{"formula": "α-cristobalite SiO2(101) with 4.9 single silanols per nm²", "case": "band of the Si-O stretch of OH bonded to Ru and Si (mixed with the C-C stretch of CH2 bonded to two C; 2 modes per cell) at the reacting site after the step Ru(chd)(CO)3 → Ru(chd)(CO)2* + CO (chd = 1,3-cyclohexadiene), 1.6 nm² cell", "xc": "DFT (PBEsol)", "remark": "the product may have lower forms", "mean length of the bonds involved in the stretch [angstrom]": 1.658}
{"formula": "clean α-Al2O3(0001) surface", "case": "gain peak (mostly the antisymmetric deformation of CH3 bonded to N; the lower in wavenumber of 2 such) in the infrared difference spectrum (after less before, reacting groups only, field normal to the surface, 20 cm-1 line width) of the step SiMe2(NMe2)2 → SiMe2(NMe2)* + NMe2*, in-plane cell area of 1.4 nm²", "xc": "r²SCAN+rVV10", "remark": "not checked against measurements; other bonds also changed, which the equation doesn't show; the product may have lower forms", "IR intensity gain per cell, expressed as a single line of equal peak height [km/mol]": 5.7}
{"formula": "Si0.5Ge0.5(100) surface with OH on the dimer Si and H on the dimer Ge, in a zigzag pattern along each row", "case": "band of the skeletal bend at Hf bonded to three N and O (mixed with the torsion of CH3 bonded to N; skeletal bend at N bonded to two C and Hf; one mode per cell) at the reacting site after the step O-H* + Hf(NMe2)4 → O-Hf(NMe2)3* + HNMe2, in-plane cell area of 1.2 nm²", "xc": "r²SCAN+rVV10", "remark": "one random arrangement of the alloy; the product may have lower forms", "contribution of the assigned motion to the band [%]": 30}
{"formula": "single Ir impurity in porous organosilicate glass (SiCOH) with methyl groups numbering two-thirds of the Si atoms", "case": "defect charge -1, energetically preferred site of each cell, arithmetic mean over cells", "xc": "r2SCAN meta-GGA", "remark": "the glass is a bond-switching model", "Bader partial charge of iridium [e]": -0.57, "net magnetic moment (spin) [μ_B]": 0.0}
{"formula": "AbC AbC → AbC BcA sliding path of parallel bilayer CdI2", "case": "stacking notation starts at the bottom, capitals mark anions", "xc": "optB86b-vdW", "remark": "not checked against measurements; sensitive to the choice of valence shells", "AbC AbC stacking interlayer binding energy [meV Å⁻²]": 15.69, "ΔE_slide out of AbC AbC stacking [meV per unit cell]": 19.20, "Eb per area for sliding from AbC AbC stacking order [meV Å⁻²]": 1.239, "barrier for layer sliding away from the AbC BcA registry [meV per unit cell]": 15.01, "maximum restoring shear stress for interlayer sliding away from AbC AbC stacking [MPa]": 239}
{"formula": "Ga3AlP4", "sg": "P-43m", "case": "Li on Al's site, an ordered alloy", "xc": "HSE06 hybrid DFT", "minimum stable charge state [e]": -2}
{"formula": "α-AlF3(01-12) with one extra AlF3 formula unit", "case": "ligand transfer F* + Ga(NMe2)3 → NMe2* + GaF(NMe2)2, which hands NMe2 to the added Al atom (originally bonded to 5 F), surface area of 1.92 nm² per cell", "xc": "HSE06-D3(BJ)//r²SCAN+rVV10", "remark": "r2SCAN+rVV10 missed its lab check on barriers; a higher saddle may lie on the way; the product has a lower form; the saddle may be that of another motion", "largest cumulative energy rise from any state to a later one on the reaction and desorption pathway [eV]": 2.77}
{"formula": "a Si vacancy near the interface of HfO2/SiO2 on Si0.75Ge0.25(001) strained to Si", "case": "7.3 Å into the Si0.75Ge0.25 from interface 4, the lower (001) face of Si0.75Ge0.25 against SiO2, at a site bonded to 1 Ge + 3 Si", "xc": "HISS", "remark": "one site in one model; a nearby site is lower; a lower state of another sort isn't counted; includes a wider rearrangement of the stack; not converged with the cell's size; the same calculation in HSE06 missed its lab check", "effective correlation energy U_eff at charge state -1 [eV]": 0.33}
{"formula": "OH⁻ attack on the Ge-Ge bond of GeH-Ge in water, at a corner site of a ten-atom Ge cluster capped with H that models a Ge(111) surface", "case": "explicit solvation by 3 extra waters, 1 molar etchant, direct channel, not via an adduct", "xc": "r²SCAN-D4/SMD//B3LYP-D4", "remark": "this method missed its lab check; the change with temperature is unreliable; ωB97M-V's barriers for Ge and SiGe are far above those from measured etch rates", "log10 of the Eyring rate constant per bond (s⁻¹) at 80 °C and 1 M etchant": -4.6}
{"formula": "SiH2I2* → SiHI2* + H* elementary reaction on Si-terminated IrSi ((011) facet, axes b < a < c) with an Cl precoverage of 8.9 per nm²", "case": "in-plane cell area 1.57 nm²", "xc": "r²SCAN+rVV10//rev-vdW-DF2", "remark": "the same calculation in rev-vdW-DF2 missed its lab check on clean surfaces' barriers; only an estimate, as no saddle converged", "activation energy of the reverse reaction from the separately adsorbed products [eV]": 2.52, "transition-state energy relative to the gas-phase reactant [eV]": 0.60}
{"formula": "gallium(III) nitride", "case": "Pt_Ga center, charge -1, spin 1, about C3v symmetry, nucleus: Ga with 4 N at 1.90 to 1.96 Å, 3.42 Å from the atom with the most spin, mean of 3 alike", "xc": "HSE06 hybrid DFT", "remark": "the isotropic part lacks core polarization", "A_iso(⁶⁹Ga) [MHz]": -15.6, "⁶⁹Ga anisotropic hyperfine parameter b (A∥ = a + 2b) [MHz]": 0.58}
{"formula": "reaction Cu(cyclo[CCHCHCHCH])(P(CH3)3)* → Cu(P(CH3)3)* + cyclo[CCHCHCHCH]* on Al/Cu-terminated θ-CuAl2(101)", "xc": "rev-vdW-DF2", "Cu-C separation at the saddle point for the dissociating bond [angstrom]": 2.96, "ν_imag of the transition state (magnitude, slab frozen) [cm⁻¹]": 43, "net QTAIM charge on the adsorbate in the transition state [e]": -1.18, "zero-point energy correction to the forward activation energy [eV]": -0.01}
{"formula": "Si(100)-(2×1) with 0.5 ML NH2 and 0.5 ML H (one of each on every dimer, NH2 all on one side of the row)", "case": "band of the antisymmetric C-H stretch of CH3 bonded to N (the higher in wavenumber of 2 such; 3 modes per cell) at the reacting site after the step N-H* + Hf(NEtMe)4 → N-Hf(NEtMe)3* + HNEtMe, in-plane cell area of 1.2 nm²", "xc": "DFT (PBEsol)", "remark": "not checked against measurements; the product may have lower forms", "out-of-plane IR intensity per cell [km/mol]": 4.8}
{"formula": "amorphous InGaZnO4 cooled from the melt at 270 K/ps", "case": "O atom (bonded to 1 In, 2 Ga and 1 Zn; to 1 In and 2 Ga without the defect; 3.91 Å from the defect) at an O vacancy with one H 3.5 Å away (charge -1; as H on metal; the missing O was bonded to 1 In and 3 Zn; the metals nearest to the vacant site are In at 1.6 Å, In at 1.8 Å, Zn at 2.0 Å, Zn at 3.6 Å and In at 3.9 Å)", "xc": "HSE06 on r²SCAN geometries", "remark": "such values missed their lab check; a learned potential made the glass; metals trap two of the electrons, and in HSE06 such forms are almost never as stable as charge +1; includes a lasting rearrangement of the glass", "nuclear quadrupole coupling constant C_Q of ¹⁷O [MHz]": 3.46}
{"formula": "V at the Rh(111)/α-Al2O3(0001) coincidence interface with Al-terminated α-Al2O3", "case": "0.75 nm² of interface per solute atom, surface cell ratio 3:1, relative rotation 30°, residual Al2O3 strain -2.2% / -2.2%", "xc": "DFT (PBEsol)", "remark": "not checked against measurements; an idealized interface, with no sites tried inside the Al2O3; the cell's two interfaces act on each other across the thin layer", "min E_seg vs. substitutional solute in bulk Rh (E_seg < 0: segregation favored) [eV]": -0.38}
{"formula": "Si,Sn-codoped polar orthorhombic HfO2 (Pca2₁) with 6.25% Si and 6.25% Sn on the cation sites", "case": "σ = 0, one Hf28Si2Sn2O64 SQS supercell, coherent polarization reversal with polar/spacer layer exchange", "xc": "DFT-LDA", "remark": "not checked against measurements; the polar phase is strongly distorted", "end-point energy difference of the switching path (final minus initial) at fixed dopant arrangement [meV per formula unit]": -7.8, "switched charge density along c divided by two (Ps) [μC/cm²]": 38.1}
{"formula": "Ti diffusion along the Σ17 (530)[001] symmetric tilt grain boundary in bcc Mo", "xc": "DFT (PBEsol)", "remark": "the same calculation in r2SCAN missed its lab check", "E_segr vs the solute in its ground-state site in bulk Mo (<0 = bound) [eV]": 0.11}
{"formula": "inward diffusion of Si at the Pt(111) surface", "case": "2.1 Si atoms/nm², from its most stable site on the surface to that up to 2.15 Å deep", "xc": "BEEF-vdW + harmonic transition-state theory on rescaled rev-vdW-DF2 geometries and vibrations", "remark": "not checked against measurements; a lower route may have been missed; the saddle leads to a state with a displaced host atom", "log₁₀(k/s⁻¹) at 200 °C": 5.2, "log₁₀(k/s⁻¹) at 300 °C": 6.4, "log₁₀(k/s⁻¹) at 400 °C": 7.4}
{"formula": "protolytic elimination of CH3CHCH2 from Rh(CH2CHCH2)3 + CH3CH2OH to form Rh(CH2CHCH2)2(CH3CH2O) in the gas phase", "xc": "r²SCAN-D4//ωB97X-D3(BJ)", "remark": "the same calculation in ωB97M-V missed its lab check on activation energies; the saddle lies below the separated products", "enthalpy of the singlet transition state relative to the separated reactants at 298 K [kJ mol⁻¹]": 25.1}
{"formula": "MoCo2B4", "sg": "Immm", "xc": "r²SCAN + Boltzmann transport", "remark": "this method missed its lab check", "ρa(295 K), phonon-limited [uOhm cm]": 10.8, "electron-phonon resistivity at 295 K along [010] [uOhm cm]": 8.83, "phonon-limited electrical resistivity along c at 295 K [uOhm cm]": 14.7, "orientationally averaged phonon-limited resistivity at 295 K [uOhm cm]": 11.0}
{"formula": "bixbyite indium sesquioxide", "sg": "Ia-3", "case": "vanadium on the In site, charge 0, spin 1, on the In site with 6 O at a mean 2.19 Å, about C2 symmetry, nucleus: In with 6 O at 2.13 to 2.24 Å, 3.82 Å from the atom with the most spin, mean of 2 alike", "xc": "HSE06 hybrid DFT", "remark": "the isotropic part lacks core polarization", "A_iso(¹¹⁵In) [MHz]": 13.5, "¹¹⁵In anisotropic HF coupling A_aniso (A∥ = A_iso + 2A_aniso) [MHz]": 0.59}
{"formula": "H_i in a-In-Si-O (In:Si = 5:1)", "case": "charge state q = -1, hydroxyl with r(O–In) = 2.17, 2.19, 2.28 Å and r(H···O) = 1.6 Å to the next O", "xc": "r2SCAN meta-GGA", "remark": "a learned potential made the glass; this method's wavenumbers just missed their lab check", "harmonic O-H stretching frequency [cm⁻¹]": 2844, "bond length d(O-H) [angstrom]": 1.010, "Bader net charge on hydrogen [e]": 0.62}
{"formula": "CH3CHC adsorbed on Si/Ti-terminated Ti5Si3(0001)", "xc": "rev-vdW-DF2", "remark": "the program warned about an electronic state", "shortest interfacial C–Ti bond, adsorbate C to surface Ti [angstrom]": 2.00, "shortest interfacial C–Si bond, adsorbate C to surface Si [angstrom]": 2.03, "longest C–C bond in the adsorbed species [angstrom]": 1.50, "maximum C–H bond distance in the adsorbate [angstrom]": 1.13}
{"formula": "hydroxylated β-Ga2O3(010) (5.8 terminal OH/nm², 5.8 bridging OH/nm²)", "case": "Zr atom (in C6H18N3Zr; bonded to 3 N, and to 4 O of the surface) of the adsorbed product of the step O-H* + Zr(NMe2)4 → O-Zr(NMe2)3* + HNMe2, adsorption density 0.73 nm⁻²", "xc": "r²SCAN ΔSCF on r²SCAN+rVV10 geometries", "remark": "not checked against measurements; the product may have lower forms; less sure for a transition metal in a compound", "core-level Zr 3d5/2 binding-energy shift relative to Zr bonded to 4 N in gaseous Zr(NMe2)4 [eV]": 0.44, "initial-state part of the Zr 3d5/2 shift (relative to Zr bonded to 4 N in gaseous Zr(NMe2)4) [eV]": 1.23, "final-state (screening) part of the Zr 3d5/2 shift (relative to Zr bonded to 4 N in gaseous Zr(NMe2)4) [eV]": -0.79}
{"formula": "ferroelectric orthorhombic hafnium dioxide", "case": "Ta_Hf center, charge -2, spin 1/2, about C1 symmetry, nucleus: Ta with 6 O at 2.06 to 2.37 Å, part of the defect and with the most spin", "xc": "DD-PBE0 on HSE06 geometries", "remark": "this charge is never the stable one; the electron may be partly the host's own", "spin-up minus spin-down electron count in the atom's Voronoi cell [electrons]": 0.626}
{"formula": "GaAl3P4", "sg": "P-43m", "case": "Cu_Ga center, atomically ordered alloy", "xc": "r2SCAN meta-GGA", "closest copper–phosphorus distance, charge state -2 [angstrom]": 2.30, "Cu off-site displacement, q = -2 [angstrom]": 0.01}
{"formula": "Al substituting for Si at the Σ9 (221)[1-10] symmetric tilt grain boundary in fluorite CoSi2", "case": "0.79 solute atoms per nm²", "xc": "DFT (PBEsol)", "remark": "not checked against measurements", "lowest segregation energy relative to the same kind of site in bulk CoSi2 (negative if bound) [eV]": -0.36}
{"formula": "vacancy-compensated Y-doped Pca2₁ ZrO2, Y on 12.5% of cation sites and vacancies on 3.12% of O sites", "case": "coherent with the (001) plane of the polar phase at 0% biaxial strain, in its own most stable orientation, one SQS supercell (Zr28Y4O62)", "xc": "DFT (PBEsol)", "remark": "not checked against measurements; a more distorted form of the stress-free polar phase is lower", "relative energy with respect to the ferroelectric Pca2_1 film [meV per formula unit]": 0.0}
{"formula": "porous low-k organosilicate glass (SiCOH) with two methyl groups per three Si atoms (simulated as Si27C18O45H54)", "case": "one NO molecule, transition-state structure in one cell's limiting constriction, whose centre lies 2.87 Å from the nearest atom of the undistorted network, shortest contact 2.82 Å from guest O to host H", "xc": "r²SCAN+rVV10", "remark": "the glass is a bond-switching model; the search can miss sites where the gas takes an electron or reacts; a lower path may be missing; the top is approximate, as no saddle converged", "sum of the net Bader charges of the molecule's atoms [e]": 0.00, "on-molecule spin as a fraction of the free-molecule spin (S/S_free)": 0.99, "internuclear distance of the molecule's bond [angstrom]": 1.165, "max. atomic displ. (host atoms) [angstrom]": 0.17, "strain energy E_strain of the host glass [eV]": 0.00}
{"formula": "In-Ga-Zn oxide (amorphous, 5:1:6 metal atomic ratio)", "case": "O atom (neighbours Ga at 1.90 Å (which has 4 O), Zn at 2.01 Å (4 O), In at 2.08 Å (5 O), Zn at 2.18 Å (5 O)), pristine structure from quench run 5, 1 eV line broadening, absolute energy scale set by the measured peak of ZnO", "xc": "r²SCAN with a full core hole", "remark": "such values missed their lab check; a learned potential made the glass", "onset energy of the oxygen K-edge NEXAFS spectrum at the 0.25 Mb level [eV]": 532.07, "center of gravity of the O K-edge absorption from 528 to 548 eV [eV]": 538.46, "energy of the 1st of 2 peaks in the oxygen K-edge X-ray absorption spectrum [eV]": 535.2, "O K-edge XAS peak position (peak 2 of 2) [eV]": 540.3}
{"formula": "non-crystalline In-Ga oxide of metal composition In:Ga = 1:5", "case": "O atom (bonded to 3 Ga at 1.83 to 2.02 Å), no defects, quench #4", "xc": "r2SCAN meta-GGA", "remark": "such values missed their lab check; a learned potential made the glass", "nuclear quadrupole coupling constant C_Q of ¹⁷O [MHz]": 5.73, "asymmetry parameter η of the electric field gradient tensor": 0.47}
{"formula": "one Cs atom on a free-standing 1H-MoTe2 sheet with an isolated Mo vacancy", "xc": "r²SCAN+rVV10", "remark": "not checked against measurements; assumes that the spin changes freely", "penetration barrier through the sheet from the landing site [eV]": 4.19}